DFT results

At the ωB97M-V/SMD//B3LYP-D4 level, the second intermediate of the Ge(OH)3–OGe(OH)3 cluster (modelling GeO2) during acid hydrolysis of its Ge–O bond with H3O⁺ in water (6 further explicit waters, etchant at 1 mol/L, associative path; at this point: adduct) shows a Ge-O Wiberg bond order (bond to the leaving group) of 0.46, an intrinsic atomic orbital charge on the central Ge of 1.75 e and an intrinsic atomic orbital charge on the leaving O of -0.81 e.
According to ωB97M-V/SMD//B3LYP-D4, the first intermediate in the aqueous cleavage of the Ge-O bond of Ge(GeH3)2(OH)-OGeH3 (a cluster model of germanium's native oxide) by H2O2 (keeping its O-O bond) (3 further explicit waters, etchant at 1 mol/L, associative path; at this point: adduct) has a Ge-O Wiberg bond order (bond to the leaving group) of 0.61, an intrinsic atomic orbital charge on the central Ge of 0.88 e and an intrinsic atomic orbital charge on the leaving O of -0.86 e.